Simulation summary

At the r2SCAN+rVV10 level, a Br atom (bonded to Al of the surface; accepting an H bond from O) of reacted HBr (split into Br (on Al) and H (on O)) on pristine α-Al2O3(1-102) (coverage 0.82 per nm²) (remark: other products may be lower) shows a length of the Br-Al bond to the substrate of 2.41 Å, a hydrogen-bond distance to the H of the donor O–H group of 2.16 Å and a height relative to the topmost heavy atom of the surface before adsorption of 2.1 Å.